Calculated properties

Task: estimate the r²SCAN ΔSCF on r²SCAN+rVV10 geometries result for a C atom (in C2H6N; bonded to 3 H and N; one of 2 alike) of reacted Ta(NMe2)5 (split into C8H24N4Ta (on O) and C2H6N (on Si)) on dried amorphous SiO2, with strained, exposed Si and 1.4 free OH per nm² (coverage 0.69 per nm²) (remark: its lab check passed, but had no case like this; one small patch, and a learned potential made the glass; the surface is metastable, as it has a lower form; other products may be lower).
Answer: C 1s binding energy (referenced to the vacuum level of the adsorbate-free surface, calibrated to one measured line) 291.58 eV